DFT results

Formula	Case	Method	Remark	Result
bare (100) face of TiN	reaction Ru(tmm)(CO)3 → Ru(tmm)(CO)2* + CO* (Ru(tmm)(CO)3 = tricarbonyl(trimethylenemethane)ruthenium) at a full inhibitor layer of pinacolborane (bound by HBpin → HBpin*; 2.2 per nm²), slab cell with a surface area of 1.78 nm²	optB88-vdW//r2SCAN+rVV10	not checked against measurements; from a constrained structure, not a true saddle	transition-state energy (relative to the separated reactants) 0.74 eV; activation barrier (from the adsorbed state) 1.25 eV; shift of the transition-state energy by the inhibitor (inhibited less uninhibited surface, each at its best site) 1.31 eV
amorphous HfO2 with 6.7 OH per nm²	reaction O-H* + HfCl4 → O-HfCl3* + HCl at a full inhibitor layer of benzoic acid (bound by PhCOOH + OH* → C7H5O2* + H2O; 5.0 per nm²), less one molecule per cell,, 1.19 nm² cell	rev-vdW-DF2//r2SCAN+rVV10	not checked against measurements; a surface atom is drawn up, over an unknown barrier; one patch of a glass that a learned potential made; the inhibitors move aside, over an unknown barrier	reaction energy (from the separated reactants to the separated products) 0.59 eV